DFT results

a-SiO2 (4.1 OH/nm²), reaction [C2H3O2]* + WF6 → F* + [C2H3O2]WF5 at a full inhibitor layer of acetic acid (bound by AcOH + OH* → C2H3O2* + H2O; 3.4 per nm²), less one molecule per cell,, surface cell area 1.45 nm²
functional: rev-vdW-DF2//r2SCAN+rVV10
remark: not checked against measurements; one patch of a glass that a learned potential made; the slab has a lower form
reaction energy (from the separated reactants to the adsorbed products): -0.77 eV
reaction energy (from the separated reactants to the separated products): 0.04 eV

reaction Ru(CH2CHCHCH2)(PhEt)* → Ru(PhEt)* + CH2CHCHCH2* on Ru(0001) precovered with 10.1 H per nm², 1.59 nm² cell, PhEt: ethylbenzene
functional: harmonic transition-state theory on RPBE//rev-vdW-DF2
remark: the barrier may be far too high, as the path may not begin at the reactant's lowest pose; the search may have missed a lower arrangement of the layer; the saddle is mainly another motion than the bond's breaking; may be too fast, as any rise to the separated fragments isn't counted
log10 of the forward rate constant in s⁻¹ (200 °C): -2.7
log10 of the forward rate constant in s⁻¹ (300 °C): 0.3
log10 of the forward rate constant in s⁻¹ (400 °C): 2.4
log10 of the reaction probability per collision from the gas (300 °C, if the layer doesn't block it): -18.3

AlHBr2* dissociation to AlHBr* + Br* at the (110) surface of tungsten
functional: harmonic transition-state theory on RPBE//rev-vdW-DF2
remark: the saddle is mainly another motion than the bond's breaking
log10 of the forward rate constant in s⁻¹ (200 °C): 13.0
log10 of the forward rate constant in s⁻¹ (300 °C): 13.1
log10 of the forward rate constant in s⁻¹ (400 °C): 13.0
log10 of the backward rate constant in s⁻¹ (300 °C, per site at unit coverages): 6.6
log10 of the reaction probability per collision from the gas (300 °C): 0.0

second intermediate in the aqueous cleavage of the Si-O bond of Si(OH)3-OAl(OH)2(H2O) (a cluster model of a silicate of Al) by HF with H3O⁺, 3 further explicit waters, etchant at 1 mol/L, its parts already together, associative path; at this point: adduct
functional: B3LYP-D4/C-PCM
Si-O distance (bond to the leaving group): 1.889 Å
Si-F distance (new bond): 1.698 Å
angle between the new bond and the bond to the leaving group: 176 degrees

amorphous SiO2 network averaging 1/6 OH group per Si atom (model stoichiometry Si36O75H6), reaction Si-O + NH3 → Si-NH2 + H-O of one molecule with one Si-O bond, at one typical 1.61 Å bond of the attacked SiO4 unit, leaving O shared by 2 Si with a bond angle of 156°, product-state values
functional: r2SCAN+rVV10
remark: the glass is a bond-switching model
distance from the attacked Si to the leaving O: 3.17 Å
distance from the attacked Si to the molecule's N: 1.70 Å
distance from the molecule's N to the transferred H: 1.84 Å
distance from the leaving O to the transferred H: 0.98 Å

GaP, interstitial Si atom (Si_i), defect charge +2, concentration 1e20 cm⁻³, carrier-phonon scattering not included
functional: r2SCAN + T-matrix and Boltzmann transport
remark: this method missed its lab check on dopants that give free carriers; the defect's scattering is probably a little low
lattice thermal conductivity at 300 K (free paths limited by boundaries to 20 nm): 5.89 W/(m K)
lattice thermal conductivity at 300 K (free paths limited by boundaries to 100 nm): 12.8 W/(m K)
lattice thermal conductivity at 300 K (free paths limited by boundaries to 1000 nm): 29.3 W/(m K)

TiAl3 (I4/mmm), vacancy-mediated migration of Ge, Al-substitutional, in a pair with V_Al, rich limits at Δμi = 0 or zero vacancy formation energy, whichever is reached first, without other compounds
functional: PBEsol on r2SCAN geometries
remark: the same calculation in r2SCAN missed its lab check; an upper bound; diffusion in real samples may be far faster
activation energy of diffusion with equilibrium vacancies (Ti-rich): 2.79 eV
activation energy of diffusion with equilibrium vacancies (Al-rich): 3.33 eV

indium gallium oxide (amorphous, 3 In per 1 Ga), O atom (neighbours In at 2.12 Å (which has 6 O), In at 2.17 Å (5 O), In at 2.26 Å (6 O), In at 2.27 Å (5 O); 2.76 Å from the defect) at an O vacancy (charge +2; the missing O was bonded to 2 In and 1 Ga; nearest metals In at 2.4 Å, In at 2.5 Å, Ga at 3.0 Å, In at 3.2 Å and Ga at 3.4 Å), broadening width 1 eV, energies corrected to reproduce the experimental peak in ZnO
functional: r2SCAN with a full core hole
remark: not checked against measurements; a learned potential made the glass
peak cross-section of the O K-edge absorption (1st of 2 peaks): 1.23 Mb
peak cross-section of the O K-edge absorption (2nd of 2 peaks): 0.90 Mb

Si(100)-(2×1), with one NH2 and one H on each dimer, and every NH2 on the same side of the row, band of the Hf-N stretch of NH bonded to Hf and Si (mixed with the skeletal bend at Si bonded to N and three Si; one mode per cell) at the reacting site after the step N-H* + HfCl4 → N-HfCl3* + HCl, 1.2 nm² cell
functional: PBEsol
remark: the product may have lower forms
mean length of the stretching bonds: 1.999 Å

β-Si3N4(0001) (NH2: 6.0 nm⁻², NH: 6.0 nm⁻²), etch step (*N)2(*NH)ZrF + H2O(g) → (*N)2ZrF(OH)···*NH2 (H2O adding across the Zr-N back bond (to *NH); Zr in place of the reacting Si atom; the site also has a dative bond to *NH), cell area 1.50 nm²
functional: r2SCAN+rVV10
highest occupied level of the slab (before the step, relative to vacuum): -4.55 eV
lowest unoccupied level of the slab (before the step, relative to vacuum): -0.72 eV
change in the cell's outward dipole (at the transition state, from the surface before the step): -0.06 e Å

bixbyite In2O3, complex formed by a C atom occupying an O lattice site and a Ge atom occupying an In lattice site (CO–GeIn), charge +3, on the In site with 6 O at 2.13 to 2.23 Å, atom: O with 1 C at 1.30 Å and 1 In at 2.19 Å, 1.3 Å from the defect
functional: r2SCAN ΔSCF
remark: such values missed their lab check
core-level O 1s binding-energy shift (relative to the perfect crystal): 3.86 eV
initial-state part of the O 1s shift (relative to the perfect crystal): 3.29 eV
final-state (screening) part of the O 1s shift (relative to the perfect crystal): 0.57 eV

aqueous conversion of [Hf(O2)(OH)4(H2O)]²⁻ (pentagonal bipyramidal, singlet, ligand bound by 2 O) to [Hf(HO2)(OH)5]²⁻ (octahedral, singlet, ligand bound by 1 O, protonated at O), balanced by liquid water; ligand, in any protonation state: peroxide
functional: ωB97M-V/SMD//B3LYP-D4 with 12 explicit outer waters and a learned potential's vibrations
remark: not checked against measurements; unsure by about 10 kJ/mol
standard Gibbs energy change at 25 °C: 18.0 kJ/mol

monoclinic Ga2O3, interstitial Mn atom (Mn_i)
functional: r2SCAN
remark: a lower state may be missing
unpaired electrons (charge +4): 3
unpaired electrons (charge +2): 5
unpaired electrons (charge +1): 4
local moment on the Mn atom (charge +4, in its PAW sphere): 2.79 μB
local moment on the Mn atom (charge +2, in its PAW sphere): 4.33 μB
local moment on the Mn atom (charge +1, in its PAW sphere): 3.82 μB

gaseous RuCp(dmpd), name: (cyclopentadienyl)(2,4-dimethylpentadienyl)ruthenium
functional: ωB97X-D3(BJ)
zero-point energy: 6.761 eV

clean Ir(111), W atom (in F4W; bonded to 4 F, and to Ir of the surface) of the adsorbed product of the step WF5* → WF4* + F* (earlier: WF6 dissociates at its bond to F), 0.98 nm⁻² coverage
functional: RPBE ΔSCF on r2SCAN+rVV10 geometries
remark: its lab check passed, but had no case like this; its calibration, in a metal, may not carry over; the product may have lower forms; less sure for a transition metal in a compound
core-level W 4f7/2 binding energy (from the Fermi level, calibrated to one measured line): 34.04 eV

single Ti atom on freestanding 1T-PtS2 monolayer with two S vacancies at nearest sites on opposite faces
functional: rev-vdW-DF2 on r2SCAN+rVV10 geometries
remark: the same calculation in r2SCAN+rVV10 missed its lab check; may not be converged; the empty opening is metastable
energy relative to the free atom (at the transition state for passing through): -5.99 eV